Relaxed structures from a DFT study of an ordered monolayer of the alcohol C10H5F17O (R-OH → RO* + H*, R = 1H,1H,2H,2H-perfluorodecyl, H* on a surface anion) on bare monoclinic HfO2(001)

They can include metastable forms, forms that only their symmetry keeps from distorting, and reference structures, such as a clean host or a free molecule. Many lattices were held, and may come from another functional. Learned potentials proposed many of the starting structures, and made any amorphous part.

A slab (10 C, 17 F, 5 H, 8 Hf and 17 O atoms), relaxed in rev-vdW-DF2 with the first 6 atoms held:
57
Lattice="5.0895 0 0 0 5.1842 0 0 0 42" pbc="T T F"
O 4.043 3.686 1
O 1.29 1.035 1.263
Hf 2.806 4.949 1.895
Hf 0.106 2.399 2.099
O 1.55 3.67 2.667
O 3.633 1.3 2.998
O 3.94 3.971 3.566
O 0.857 1.611 4.02
Hf 2.49 2.796 4.455
Hf 4.744 0.212 4.834
O 1.261 4.187 5.27
O 3.165 1.276 5.74
O 3.627 3.81 6.129
O 0.405 0.931 6.742
Hf 2.085 4.949 7.063
Hf 4.347 2.405 7.511
O 0.883 3.541 7.915
O 2.766 1.303 8.387
O 3.204 3.959 8.691
O 5.041 1.764 9.515
Hf 1.725 2.769 9.802
Hf 3.805 0.205 10.026
O 0.556 4.432 10.582
O 2.378 1.227 10.937
H 1.208 5.116 10.93
O 3.037 3.786 11.226
H 4.301 2.453 12.177
C 3.664 3.325 12.419
H 4.327 4.117 12.804
H 1.913 2.232 13.112
C 2.66 2.937 13.509
H 2.147 3.826 13.91
F 3.945 1.044 14.161
C 3.413 2.244 14.628
F 4.485 3.02 15.023
F 1.577 1.029 15.485
C 2.549 1.915 15.886
F 1.949 3.076 16.285
F 3.894 0.13 16.697
C 3.318 1.299 17.107
F 4.298 2.176 17.475
F 1.455 0.115 18.024
C 2.431 1.004 18.374
F 1.85 2.172 18.773
F 3.803 4.418 19.197
C 3.231 0.408 19.592
F 4.215 1.29 19.935
F 1.387 4.407 20.548
C 2.361 0.125 20.872
F 1.773 1.289 21.274
F 3.745 3.552 21.724
C 3.166 4.733 22.088
F 4.142 0.435 22.443
F 1.328 3.568 23.131
C 2.318 4.454 23.375
F 1.781 0.41 23.859
F 3.141 3.932 24.313

A slab (10 C, 17 F, 5 H, 8 Hf and 17 O atoms), relaxed in rev-vdW-DF2 with the first 6 atoms held:
57
Lattice="5.0895 0 0 0 5.1842 0 0 0 42" pbc="T T F"
O 4.043 3.686 1
O 1.29 1.035 1.263
Hf 2.806 4.949 1.895
Hf 0.106 2.399 2.099
O 1.55 3.67 2.667
O 3.633 1.3 2.998
O 3.94 3.97 3.566
O 0.856 1.612 4.023
Hf 2.492 2.795 4.455
Hf 4.745 0.21 4.835
O 1.265 4.189 5.266
O 3.166 1.276 5.742
O 3.628 3.808 6.13
O 0.403 0.923 6.744
Hf 2.088 4.946 7.061
Hf 4.344 2.4 7.513
O 0.891 3.532 7.903
O 2.755 1.299 8.387
O 3.215 3.95 8.699
O 5.028 1.774 9.51
Hf 1.713 2.783 9.792
Hf 3.788 0.215 10.026
O 0.532 4.452 10.567
H 1.183 5.173 10.844
O 2.364 1.243 10.945
O 3 3.814 11.214
H 1.581 3.338 12.642
C 2.58 3.805 12.581
H 2.473 4.842 12.941
H 3.863 2.094 12.977
C 3.544 3.019 13.482
H 4.434 3.611 13.746
F 1.802 1.713 14.428
C 2.789 2.639 14.744
F 2.145 3.754 15.243
F 4.208 0.863 15.397
C 3.663 2.028 15.883
F 4.676 2.909 16.139
F 1.905 0.836 16.954
C 2.906 1.725 17.225
F 2.36 2.894 17.67
F 4.348 5.149 17.955
C 3.794 1.135 18.383
F 4.791 2.027 18.656
F 2.009 5.139 19.445
C 2.996 0.859 19.714
F 2.429 2.03 20.126
F 4.425 4.298 20.505
C 3.865 0.295 20.898
F 4.859 1.189 21.178
F 2.082 4.304 21.981
C 3.063 0.039 22.222
F 2.489 1.206 22.636
F 4.503 3.508 23.117
C 3.913 4.683 23.421
F 4.862 0.388 23.785
F 3.079 4.489 24.47

A slab (10 C, 17 F, 5 H, 8 Hf and 17 O atoms), relaxed in rev-vdW-DF2 with the first 6 atoms held:
57
Lattice="5.0895 0 0 0 5.1842 0 0 0 42" pbc="T T F"
O 4.043 3.686 1
O 1.29 1.035 1.263
Hf 2.806 4.949 1.895
Hf 0.106 2.399 2.099
O 1.55 3.67 2.667
O 3.633 1.3 2.998
O 3.941 3.971 3.564
O 0.854 1.616 4.025
Hf 2.49 2.799 4.455
Hf 4.746 0.209 4.834
O 1.267 4.196 5.26
O 3.165 1.278 5.746
O 3.627 3.806 6.129
O 0.399 0.915 6.749
Hf 2.091 4.955 7.064
Hf 4.322 2.381 7.509
O 0.89 3.518 7.889
O 2.779 1.269 8.401
O 3.211 3.943 8.688
O 5.035 1.763 9.514
Hf 1.639 2.89 9.8
Hf 3.892 0.142 10.009
O 0.536 4.42 10.486
O 2.322 1.222 11.002
H 1.624 0.496 11.057
O 3.036 3.798 11.245
H 4.298 2.423 12.147
C 3.706 3.321 12.409
H 4.422 4.086 12.75
H 1.951 2.306 13.209
C 2.741 2.99 13.552
H 2.277 3.905 13.952
F 4.018 1.085 14.19
C 3.521 2.301 14.655
F 4.618 3.065 15.002
F 1.709 1.112 15.592
C 2.691 2.007 15.944
F 2.102 3.179 16.329
F 4.077 0.256 16.762
C 3.494 1.425 17.161
F 4.468 2.322 17.492
F 1.662 0.239 18.134
C 2.635 1.143 18.45
F 2.049 2.313 18.838
F 4.043 4.586 19.281
C 3.465 0.577 19.664
F 4.444 1.478 19.973
F 1.645 4.584 20.671
C 2.621 0.309 20.965
F 2.037 1.479 21.359
F 4.015 3.746 21.82
C 3.451 4.936 22.173
F 4.44 0.64 22.489
F 1.629 3.804 23.277
C 2.63 4.686 23.484
F 2.112 0.655 23.96
F 3.471 4.175 24.413

A slab (20 C, 34 F, 10 H, 24 Hf and 50 O atoms), relaxed in rev-vdW-DF2 with the first 18 atoms held:
138
Lattice="-10.179 5.1842 0 -5.0895 -5.1842 0 0 0 42" pbc="T T F"
O -11.226 -1.498 1
O -6.136 -1.498 1
O -11.226 3.686 1
O -13.978 1.035 1.263
O -8.889 1.035 1.263
O -3.799 1.035 1.263
Hf -12.462 -0.235 1.895
Hf -7.373 -0.235 1.895
Hf -2.283 -0.235 1.895
Hf -4.983 -2.785 2.099
Hf -10.072 2.399 2.099
Hf -4.983 2.399 2.099
O -8.629 -1.515 2.667
O -3.539 -1.515 2.667
O -8.629 3.67 2.667
O -6.546 -3.885 2.998
O -11.635 1.299 2.998
O -6.546 1.299 2.998
O -11.336 -1.215 3.581
O -6.242 -1.209 3.565
O -11.33 3.961 3.578
O -4.222 -3.583 4.011
O -9.314 1.6 4.003
O -4.233 1.618 4.009
Hf -7.704 -2.371 4.45
Hf -2.604 -2.383 4.47
Hf -7.693 2.791 4.467
Hf -5.425 -4.975 4.832
Hf -10.52 0.219 4.835
Hf -5.444 0.232 4.828
O -3.825 -0.968 5.247
O -8.934 -1.003 5.286
O -8.936 4.15 5.303
O -6.999 -3.885 5.731
O -12.091 1.28 5.749
O -7.017 1.284 5.739
O -6.571 -1.344 6.118
O -11.647 -1.371 6.176
O -1.48 -1.36 6.173
O -4.664 -4.235 6.694
O -9.732 0.971 6.708
O -4.679 0.961 6.724
Hf -13.19 -0.249 7.088
Hf -8.092 -0.236 7.098
Hf -3.029 -0.228 7.067
Hf -5.884 -2.793 7.425
Hf -10.912 2.375 7.529
Hf -5.836 2.405 7.557
O -4.241 -1.649 7.823
O -9.269 -1.661 7.949
O -9.382 3.65 8.014
O -7.417 -3.884 8.354
O -7.35 1.241 8.392
O -12.515 1.277 8.381
O -6.924 -1.267 8.741
O -1.937 -1.264 8.799
O -12.096 -1.235 8.777
O -5.085 -3.533 9.354
O -10.155 1.638 9.388
O -5.077 1.702 9.542
Hf -3.458 -2.441 9.673
Hf -8.4 -2.479 9.798
Hf -8.588 2.895 9.913
Hf -1.113 0.159 10
Hf -6.398 0.247 10.083
Hf -11.466 0.261 10.092
O -9.645 -0.834 10.563
O -4.434 -0.84 10.609
O -9.962 4.122 10.768
H -9.017 -0.126 10.886
H -3.8 -0.109 10.904
O -7.816 1.299 10.944
O -12.632 1.661 10.95
O -2.574 1.079 10.952
O -7.156 -1.415 11.231
O -12.381 -1.186 11.293
C -7.45 -1.542 12.624
C -12.511 -1.403 12.694
F -5.57 0.732 12.703
F -10.599 0.779 12.679
H -7.885 -2.541 12.781
H -8.194 -0.783 12.929
H -13.369 0.575 12.892
H -8.297 3.138 12.875
H -5.343 -1.928 12.989
H -6.533 3.233 13.054
F -11.637 2.966 13.449
C -6.196 -1.448 13.496
C -12.714 -0.098 13.465
C -11.425 0.609 13.799
F -3.49 -0.372 13.945
C -5.815 -0.032 13.856
H -6.374 -1.979 14.443
H -13.193 -0.318 14.428
C -11.634 2.033 14.44
F -9.692 -2.779 14.514
F -6.832 0.602 14.533
F -10.68 -0.162 14.669
C -4.53 0.031 14.736
F -12.87 2.043 15.046
F -9.325 2.306 15.002
F -10.489 4.761 14.98
F -7.847 -3.677 15.358
C -4.128 1.434 15.35
C -10.584 2.445 15.529
F -4.677 -0.882 15.748
C -10.737 3.926 16.035
F -8.932 -1.153 16.395
F -1.844 -1.071 16.459
F -10.713 1.606 16.594
F -5.283 -3.73 16.803
F -13.588 -0.817 16.751
C -4.591 1.767 16.811
F -5.951 1.889 16.82
C -9.787 4.345 17.216
C -9.024 -2.092 17.377
F -4.229 0.758 17.651
C -5.051 -4.613 17.82
F -7.76 -2.392 17.8
F -13.088 1.606 17.939
F -10.95 -0.885 18.096
F -9.871 3.431 18.22
F -8.393 0.446 18.531
C -9.82 -1.479 18.58
F -1.099 0.443 18.563
C -14.109 1.175 18.731
F -4.992 -1.86 18.829
F -10.18 -2.488 19.428
C -9.002 -0.419 19.396
C -4.39 -2.793 19.602
F -13.641 0.209 19.576
F -10.715 1.239 19.738
F -8.048 -1.063 20.126
F -3.299 -2.241 20.179
C -9.855 0.432 20.394
F -5.242 -3.179 20.573
F -9.018 1.201 21.126
F -10.553 -0.373 21.225

A slab (20 C, 34 F, 10 H, 24 Hf and 50 O atoms), relaxed in rev-vdW-DF2 with the first 18 atoms held:
138
Lattice="-10.179 5.1842 0 -5.0895 -5.1842 0 0 0 42" pbc="T T F"
O -11.226 -1.498 1
O -6.136 -1.498 1
O -11.226 3.686 1
O -13.978 1.035 1.263
O -8.889 1.035 1.263
O -3.799 1.035 1.263
Hf -12.462 -0.235 1.895
Hf -7.373 -0.235 1.895
Hf -2.283 -0.235 1.895
Hf -4.983 -2.785 2.099
Hf -10.072 2.399 2.099
Hf -4.983 2.399 2.099
O -8.629 -1.515 2.667
O -3.539 -1.515 2.667
O -8.629 3.67 2.667
O -6.546 -3.885 2.998
O -11.635 1.299 2.998
O -6.546 1.299 2.998
O -11.337 -1.215 3.583
O -6.241 -1.209 3.562
O -11.328 3.96 3.576
O -4.223 -3.582 4.015
O -9.315 1.601 4.004
O -4.232 1.619 4.008
Hf -7.702 -2.372 4.447
Hf -2.602 -2.384 4.47
Hf -7.694 2.79 4.467
Hf -5.423 -4.979 4.834
Hf -10.521 0.22 4.837
Hf -5.443 0.232 4.826
O -3.819 -0.963 5.24
O -8.934 -1.005 5.283
O -8.931 4.152 5.302
O -6.998 -3.887 5.73
O -7.017 1.283 5.735
O -12.094 1.279 5.754
O -6.569 -1.347 6.111
O -11.646 -1.368 6.183
O -1.475 -1.366 6.17
O -4.669 -4.247 6.703
O -9.733 0.97 6.706
O -4.679 0.96 6.725
Hf -13.19 -0.253 7.094
Hf -8.09 -0.236 7.09
Hf -3.026 -0.231 7.062
Hf -5.885 -2.794 7.422
Hf -10.913 2.369 7.533
Hf -5.83 2.409 7.558
O -4.235 -1.662 7.806
O -9.27 -1.652 7.949
O -9.37 3.631 8.004
O -7.419 -3.885 8.355
O -7.353 1.244 8.387
O -12.518 1.27 8.396
O -6.925 -1.268 8.726
O -1.937 -1.262 8.784
O -12.091 -1.238 8.801
O -5.089 -3.527 9.361
O -10.153 1.629 9.394
O -5.072 1.713 9.529
Hf -3.453 -2.441 9.665
Hf -8.4 -2.468 9.801
Hf -8.589 2.895 9.913
Hf -1.132 0.17 9.992
Hf -11.477 0.267 10.118
Hf -6.392 0.256 10.054
O -9.659 -0.841 10.577
O -4.435 -0.818 10.554
O -9.995 4.113 10.738
H -9.035 -0.154 10.937
H -3.805 -0.091 10.866
O -2.582 1.1 10.957
O -7.764 1.336 10.957
O -12.608 1.706 10.966
O -7.153 -1.386 11.213
O -12.468 -1.114 11.336
C -7.356 -1.471 12.627
H -5.37 -2.321 12.666
F -10.481 0.757 12.729
C -7.734 3.877 12.705
H -8.056 -2.295 12.832
H -8.818 3.679 12.761
F -5.261 0.463 12.881
H -7.81 -0.534 12.994
H -7.201 2.987 13.075
H -12.967 0.821 13.16
C -6.035 -1.769 13.347
F -3.172 -1.385 13.318
C -12.545 -0.099 13.597
C -11.071 0.134 13.838
C -5.325 -0.535 13.854
F -10.391 -1.052 14.017
H -6.214 -2.4 14.226
F -1.899 0.5 14.21
C -3.882 -0.848 14.354
F -8.506 1.418 14.488
H -13.027 -0.285 14.569
F -3.772 1.52 14.809
F -11.207 2.308 14.772
F -6.013 0.009 14.922
C -3.047 0.369 14.944
C -10.783 1.043 15.078
F -4.017 -1.822 15.314
C -9.294 1.094 15.559
F -8.951 -0.149 16.002
F -11.537 0.575 16.125
F -9.226 3.391 16.2
F -6.707 2.52 16.274
F -5.504 -4.057 16.381
C -2.624 0.232 16.449
F -7.188 -2.612 16.522
F -1.99 -0.962 16.626
C -9.01 2.135 16.703
C -6.731 -3.829 16.942
F -3.755 0.274 17.213
C -7.541 2.097 17.272
F -7.209 0.82 17.616
F -9.888 1.912 17.722
F -10.123 -1.68 18.031
F -5.252 -1.79 18.19
F -12.838 -0.918 18.261
C -6.555 -3.775 18.5
C -7.325 2.999 18.542
F -4.182 -3.655 18.75
C -5.316 -2.924 18.948
F -7.679 -3.226 19.045
C -10.93 -2.119 19.041
F -1.317 0.141 18.981
F -5.45 1.811 19.412
F -8.08 2.497 19.563
F -10.982 0.109 19.949
C -10.682 -1.171 20.262
C -5.339 -2.479 20.447
F -9.371 -1.237 20.589
F -6.296 -1.553 20.664
F -4.139 -1.938 20.755
F -5.558 -3.543 21.253
F -11.415 -1.548 21.331

A slab (20 C, 34 F, 10 H, 24 Hf and 50 O atoms), relaxed in rev-vdW-DF2 with the first 18 atoms held:
138
Lattice="-10.179 5.1842 0 -5.0895 -5.1842 0 0 0 42" pbc="T T F"
O -11.226 -1.498 1
O -6.136 -1.498 1
O -11.226 3.686 1
O -13.978 1.035 1.263
O -8.889 1.035 1.263
O -3.799 1.035 1.263
Hf -12.462 -0.235 1.895
Hf -7.373 -0.235 1.895
Hf -2.283 -0.235 1.895
Hf -4.983 -2.785 2.099
Hf -10.072 2.399 2.099
Hf -4.983 2.399 2.099
O -8.629 -1.515 2.667
O -3.539 -1.515 2.667
O -8.629 3.67 2.667
O -6.546 -3.885 2.998
O -11.635 1.299 2.998
O -6.546 1.299 2.998
O -11.338 -1.215 3.583
O -6.242 -1.21 3.562
O -11.329 3.961 3.579
O -4.22 -3.585 4.012
O -9.314 1.6 4.003
O -4.23 1.615 4.005
Hf -7.702 -2.374 4.446
Hf -2.603 -2.385 4.471
Hf -7.694 2.79 4.468
Hf -5.42 -4.978 4.834
Hf -10.522 0.22 4.835
Hf -5.442 0.232 4.825
O -3.823 -0.971 5.247
O -8.939 -1.01 5.286
O -8.932 4.15 5.308
O -6.994 -3.888 5.727
O -7.015 1.283 5.734
O -12.094 1.278 5.752
O -6.571 -1.347 6.111
O -11.647 -1.368 6.181
O -1.475 -1.364 6.176
O -4.66 -4.236 6.7
O -9.733 0.976 6.704
O -4.672 0.967 6.715
Hf -13.184 -0.247 7.096
Hf -8.099 -0.241 7.09
Hf -3.025 -0.228 7.064
Hf -5.881 -2.792 7.421
Hf -10.903 2.377 7.539
Hf -5.831 2.405 7.554
O -4.244 -1.642 7.827
O -9.284 -1.646 7.961
O -9.37 3.649 8.018
O -7.408 -3.885 8.349
O -7.357 1.243 8.383
O -12.507 1.278 8.396
O -6.946 -1.273 8.715
O -1.937 -1.262 8.792
O -12.081 -1.234 8.8
O -5.081 -3.525 9.365
O -10.125 1.628 9.396
O -5.059 1.681 9.51
Hf -3.457 -2.427 9.68
Hf -8.396 -2.49 9.807
Hf -8.564 2.899 9.922
Hf -6.391 0.236 10.037
Hf -1.109 0.158 9.993
Hf -11.456 0.277 10.111
O -9.648 -0.869 10.6
O -4.466 -0.816 10.591
O -9.971 4.111 10.752
H -3.821 -0.103 10.906
O -2.579 1.072 10.94
O -7.704 1.358 10.97
O -12.591 1.716 10.955
H -9.035 -0.259 11.08
O -7.134 -1.418 11.233
O -12.439 -1.098 11.327
H -5.758 -2.331 12.474
C -6.744 -1.838 12.546
C -12.739 -1.283 12.708
F -10.53 0.827 12.746
H -8.688 3.539 12.792
H -7.46 -2.59 12.908
H -6.757 0.309 12.994
H -13.145 0.833 13.013
H -6.983 3.121 13.113
F -4.287 -0.583 13.436
C -6.667 -0.65 13.534
C -12.652 -0.003 13.536
C -11.246 0.418 13.883
F -11.528 2.754 14.229
H -7.498 -0.676 14.255
C -5.363 -0.646 14.303
F -10.524 -0.634 14.408
H -13.178 -0.18 14.484
F -5.21 1.706 14.534
F -8.848 1.906 14.768
C -11.213 1.609 14.906
F -5.215 -1.815 15.033
C -5.227 0.553 15.286
F -2.85 0.277 15.471
C -9.867 1.807 15.683
F -12.188 1.384 15.845
F -9.919 4.188 15.797
F -8.152 -2.412 16.062
F -6.34 0.574 16.085
C -3.962 0.561 16.209
F -9.651 0.706 16.454
C -9.829 3.085 16.603
F -7.481 3.459 16.622
C -8.813 -3.242 16.928
F -10.012 -2.676 17.244
F -4.112 -0.407 17.158
F -10.908 3.061 17.436
C -8.526 3.225 17.475
F -14.101 0.344 17.913
F -6.241 -1.761 18.004
F -1.86 0.934 18.034
F -8.297 2.065 18.15
C -7.974 -3.372 18.245
F -11.448 0.033 18.324
F -8.267 -1.009 18.514
C -13.679 -0.797 18.532
C -7.365 -2.012 18.734
C -12.31 -0.497 19.237
F -3.7 1.325 19.224
F -9.496 4.046 19.495
F -11.78 -1.658 19.721
F -12.994 1.663 20.04
F -6.391 0.312 20.149
F -4.748 -1.157 20.207
C -6.99 -2.008 20.254
C -12.396 0.514 20.428
F -6.415 -3.204 20.583
C -5.988 -0.878 20.657
F -11.137 0.795 20.835
F -8.127 -1.844 20.987
F -13.078 -0.009 21.467
F -5.946 -0.783 22.004

A slab (20 C, 34 F, 10 H, 24 Hf and 50 O atoms), relaxed in rev-vdW-DF2 with the first 18 atoms held:
138
Lattice="-10.179 5.1842 0 -5.0895 -5.1842 0 0 0 42" pbc="T T F"
O -11.226 -1.498 1
O -6.136 -1.498 1
O -11.226 3.686 1
O -13.978 1.035 1.263
O -8.889 1.035 1.263
O -3.799 1.035 1.263
Hf -12.462 -0.235 1.895
Hf -7.373 -0.235 1.895
Hf -2.283 -0.235 1.895
Hf -4.983 -2.785 2.099
Hf -10.072 2.399 2.099
Hf -4.983 2.399 2.099
O -8.629 -1.515 2.667
O -3.539 -1.515 2.667
O -8.629 3.67 2.667
O -6.546 -3.885 2.998
O -11.635 1.299 2.998
O -6.546 1.299 2.998
O -11.332 -1.209 3.562
O -6.238 -1.223 3.577
O -11.339 3.969 3.586
O -4.224 -3.587 4.001
O -9.321 1.618 4.006
O -4.221 1.6 4.013
Hf -7.702 2.811 4.447
Hf -7.691 -2.385 4.47
Hf -2.606 -2.394 4.469
Hf -5.431 -4.964 4.838
Hf -10.532 0.232 4.825
Hf -5.423 0.206 4.834
O -8.911 -0.967 5.243
O -3.845 -1.037 5.309
O -8.937 4.175 5.287
O -12.105 1.284 5.736
O -6.995 1.298 5.728
O -7.003 -3.905 5.752
O -11.658 -1.346 6.109
O -6.563 -1.362 6.17
O -1.471 -1.368 6.188
O -4.638 -4.206 6.702
O -4.662 0.944 6.701
O -9.765 0.965 6.72
Hf -3.01 -0.25 7.097
Hf -13.181 -0.237 7.09
Hf -8.115 -0.229 7.061
Hf -5.88 2.395 7.422
Hf -5.813 -2.806 7.535
Hf -10.924 2.405 7.56
O -9.328 -1.651 7.817
O -4.283 -1.533 8.022
O -9.282 3.541 7.957
O -7.415 1.304 8.348
O -7.418 -3.912 8.393
O -12.441 1.238 8.387
O -12.02 -1.268 8.719
O -7.029 -1.26 8.78
O -1.909 -1.248 8.817
O -5.047 -3.549 9.391
O -5.08 1.659 9.365
O -10.16 1.701 9.523
Hf -8.538 -2.434 9.674
Hf -8.401 2.711 9.791
Hf -3.501 -2.274 9.939
Hf -6.22 0.17 9.986
Hf -11.486 0.254 10.057
Hf -1.289 0.277 10.103
O -9.527 -0.82 10.579
O -9.668 4.334 10.601
O -4.928 -1.081 10.748
H -8.894 -0.092 10.887
O -7.677 1.09 10.944
O -7.501 -3.475 10.962
H -14.132 -0.178 10.982
O -12.837 1.348 10.968
O -12.236 -1.415 11.194
O -2.336 -1.041 11.357
H -10.318 -2.293 12.523
C -7.291 3.586 12.605
C -2.87 -0.828 12.666
H -3.378 0.152 12.698
H -7.96 2.73 12.78
F -5.346 -4.463 12.873
H -3.624 -1.603 12.872
H -12.843 -0.699 13.045
F -10.389 0.406 13.039
C -11.025 -1.901 13.268
F -8.124 -0.995 13.488
H -11.282 3.433 13.521
C -1.797 -0.926 13.748
C -10.444 -0.672 13.924
C -1.012 0.346 13.99
H -6.057 2.528 14.056
F -6.941 -3.787 14.268
C -9.015 -0.886 14.52
F -13.376 1.433 14.572
H -2.292 -1.158 14.703
F -8.599 1.435 14.873
F -9.432 4.261 14.946
F -11.273 -0.278 14.954
F -6.196 0.178 14.979
C -5.119 -5.003 15.194
F -9.039 -2.076 15.198
C -4.157 -3.814 15.541
F -4.848 -2.636 15.526
C -8.521 0.224 15.512
C -7.052 0.035 16.039
F -0.801 -0.073 16.299
F -11.542 2.101 16.322
F -6.928 -1.224 16.548
F -9.353 0.241 16.589
F -4.293 0.782 16.685
F -6.746 2.317 16.655
C -13.672 1.21 16.968
F -13.21 -0.069 17.085
C -6.634 1.052 17.165
F -2.837 -1.716 17.262
C -12.498 2.202 17.287
C -5.177 0.846 17.724
F -4.465 -3.763 17.904
F -9.749 -2.021 18.034
F -9.705 2.902 18.033
F -7.487 0.921 18.219
F -7.438 -3.565 18.374
F -5.148 -0.341 18.4
F -11.3 0.696 18.706
C -11.812 1.961 18.685
C -4.705 1.977 18.703
C -10.648 2.957 19.019
F -0.973 -0.962 19.083
C -8.379 -3.427 19.334
F -12.756 2.075 19.663
F -5.598 2.083 19.73
F -8.077 -2.342 20.082
F -3.274 0.666 20.128
F -9.322 1.469 20.377
C -9.908 2.685 20.372
F -8.948 3.628 20.515
F -10.757 2.768 21.418

A slab (20 C, 34 F, 10 H, 24 Hf and 50 O atoms), relaxed in rev-vdW-DF2 with the first 18 atoms held:
138
Lattice="-10.179 5.1842 0 -5.0895 -5.1842 0 0 0 42" pbc="T T F"
O -11.226 -1.498 1
O -6.136 -1.498 1
O -11.226 3.686 1
O -13.978 1.035 1.263
O -8.889 1.035 1.263
O -3.799 1.035 1.263
Hf -12.462 -0.235 1.895
Hf -7.373 -0.235 1.895
Hf -2.283 -0.235 1.895
Hf -4.983 -2.785 2.099
Hf -10.072 2.399 2.099
Hf -4.983 2.399 2.099
O -8.629 -1.515 2.667
O -3.539 -1.515 2.667
O -8.629 3.67 2.667
O -6.546 -3.885 2.998
O -11.635 1.299 2.998
O -6.546 1.299 2.998
O -11.337 -1.223 3.591
O -6.242 -1.209 3.565
O -11.335 3.965 3.57
O -4.224 -3.576 3.994
O -9.305 1.589 4
O -4.217 1.593 3.999
Hf -7.691 -2.388 4.457
Hf -2.612 -2.379 4.458
Hf -7.703 2.799 4.472
Hf -5.427 -4.961 4.818
Hf -10.516 0.218 4.835
Hf -5.438 0.224 4.836
O -8.95 -1.045 5.306
O -3.851 -1.003 5.297
O -8.928 4.183 5.266
O -7.004 -3.9 5.744
O -12.084 1.288 5.719
O -7.015 1.28 5.76
O -6.557 -1.357 6.114
O -1.49 -1.36 6.146
O -11.673 -1.369 6.205
O -4.644 -4.206 6.657
O -9.744 0.961 6.692
O -4.647 1.025 6.708
Hf -13.22 -0.243 7.103
Hf -8.097 -0.246 7.068
Hf -2.993 -0.208 7.072
Hf -5.793 -2.774 7.503
Hf -10.986 2.361 7.472
Hf -5.881 2.389 7.548
O -9.367 3.554 7.893
O -9.394 -1.553 8.018
O -4.26 -1.496 7.969
O -12.541 1.301 8.306
O -7.386 -3.902 8.4
O -7.431 1.262 8.399
O -6.955 -1.283 8.654
O -1.861 -1.235 8.789
O -12.128 -1.234 8.897
O -4.994 -3.54 9.32
O -10.192 1.567 9.409
O -5.031 1.595 9.463
Hf -8.422 -2.532 9.59
Hf -8.577 2.765 9.77
Hf -3.606 -2.098 9.914
Hf -0.973 0.095 10.093
Hf -6.493 0.234 10.112
Hf -11.683 0.456 10.099
O -9.552 4.257 10.64
O -5.115 -1.064 10.768
O -8.244 -0.898 10.829
O -7.088 -3.406 11.02
O -12.904 1.645 10.991
O -7.448 1.735 11.02
O -2.418 -0.812 11.288
H -9.016 -0.54 11.341
H -6.506 -2.694 11.376
O -10.83 -0.488 11.637
C -2.945 -0.636 12.609
H -3.772 -1.347 12.748
H -3.365 0.38 12.7
C -11.304 -0.827 12.942
H -6.829 3.441 12.869
F -5.196 -4.644 13.056
H -11.942 -0.011 13.317
F -8.665 0.64 13.256
H -11.463 3.417 13.446
H -9.489 -1.876 13.508
C -1.919 -0.906 13.709
C -10.17 -1.115 13.922
C -1.038 0.277 14.058
F -6.876 -3.759 14.203
C -9.348 0.095 14.326
H -2.47 -1.171 14.628
F -6.303 0.805 14.683
H -10.607 -1.533 14.845
F -10.154 1.1 14.824
F -7.641 -1.4 14.994
F -13.322 0.775 14.954
C -8.293 -0.269 15.415
C -0.27 0.054 15.399
F -9.898 3.984 15.366
F -4.618 -2.85 15.49
C -7.183 0.794 15.732
C -4.216 -4.128 15.755
F -7.735 2.04 15.846
F -4.359 1.471 16.262
F -1.202 0.103 16.408
F -8.973 -0.57 16.564
F -12.152 2.447 16.779
F -5.988 -0.826 17.008
F -11.698 0.272 17.017
C -6.407 0.475 17.062
C -13.948 0.972 17.273
C -5.153 1.366 17.369
C -12.439 1.316 17.492
F -14.16 -0.293 17.738
F -5.594 2.613 17.709
F -4.526 -3.337 17.996
F -3.531 -0.251 18.003
F -7.272 0.629 18.106
F -7.733 -2.703 18.191
F -9.839 2.097 18.183
C -4.268 0.77 18.531
C -12.03 1.557 18.988
C -8.386 -3.379 19.182
F -10.116 0.152 19.226
C -10.479 1.465 19.212
F -1.373 0.385 19.441
F -12.458 2.793 19.372
F -5.07 0.266 19.513
F -12.637 0.621 19.775
F -9.113 -2.494 19.923
C -7.301 -3.996 20.124
C -9.97 2.105 20.545
F -10.054 3.451 20.503
F -6.581 -2.987 20.666
F -8.676 1.762 20.726
F -2.787 0.478 21.12
F -10.695 1.65 21.593

A slab (10 C, 17 F, 5 H, 16 Hf and 33 O atoms), relaxed in rev-vdW-DF2 with the first 12 atoms held:
81
Lattice="5.0895 0 0 0 10.3684 0 0 0 42" pbc="T T F"
O 4.043 3.686 1
O 4.043 8.87 1
O 1.29 1.035 1.263
O 1.29 6.219 1.263
Hf 2.806 4.949 1.895
Hf 2.806 10.133 1.895
Hf 0.106 2.399 2.099
Hf 0.106 7.583 2.099
O 1.55 3.67 2.667
O 1.55 8.854 2.667
O 3.633 1.3 2.998
O 3.633 6.484 2.998
O 3.928 3.966 3.59
O 3.932 9.149 3.575
O 0.877 1.591 3.996
O 0.876 6.77 3.98
Hf 2.47 2.807 4.473
Hf 2.482 7.973 4.46
Hf 4.748 0.221 4.824
Hf 4.748 5.415 4.827
O 1.214 4.144 5.318
O 1.231 9.338 5.298
O 3.172 1.289 5.75
O 3.194 6.466 5.706
O 3.626 9.029 6.146
O 3.56 3.813 6.2
O 0.507 6.214 6.643
O 0.421 0.974 6.691
Hf 2.046 4.934 7.105
Hf 2.08 10.139 7.082
Hf 4.247 2.324 7.527
Hf 4.448 7.659 7.473
O 0.644 3.701 7.989
O 0.991 8.755 8.001
O 2.967 6.437 8.297
O 2.638 1.266 8.394
O 3.429 9.049 8.818
O 3.044 3.891 8.871
O 0.25 6.764 9.34
O 5.009 1.539 9.371
Hf 1.977 7.739 9.704
Hf 1.415 2.826 9.819
Hf 4.114 5.312 9.944
Hf 3.531 0.352 10.221
O 0.352 4.14 10.81
O 2.872 6.438 10.926
O 1.938 9.409 10.879
O 2.526 1.786 11.072
H 1.063 9.743 11.312
O 4.744 10.105 11.698
F 0.359 7.263 12.542
H 3.163 8.464 13.003
C 4.547 10.133 13.116
H 3.832 0.57 13.363
H 0.418 0.013 13.6
C 3.982 8.816 13.649
F 0.821 4.812 13.721
F 3.354 5.994 13.785
C 4.992 7.694 13.782
C 4.392 6.464 14.54
F 1.022 8.116 14.477
H 3.56 8.998 14.65
F 3.688 3.558 14.735
F 1.04 2.344 14.883
C 0.26 5.269 14.874
C 4.63 4.064 15.586
F 1.239 5.729 15.71
F 3.896 6.938 15.73
F 3.847 1.225 15.99
C 0.482 2.878 16.011
F 1.212 10.333 16.112
F 4.017 4.535 16.711
C 4.837 1.728 16.793
F 1.471 3.357 16.818
C 0.661 0.533 17.226
F 3.984 9.259 17.295
F 4.278 2.242 17.924
F 1.659 0.99 18.034
C 5.018 9.759 18.01
F 0.818 8.768 18.235
F 4.553 10.204 19.196
